DFT results

Compound  Space group  Case  Method  Result
Mg2TiGeO6  R3  +1% biaxial strain in the (0001) plane  MACE-MPA-0 (machine-learned potential)  strain-induced change in total energy 2.549 meV per atom; average in-plane normal stress (+ tensile, − compressive) 3.888 GPa
CrK3F7  P4/mbm  uniaxial strain ε = +3% along [100]  revPBE  max. atomic spin moment m_s 1.856 Bohr magnetons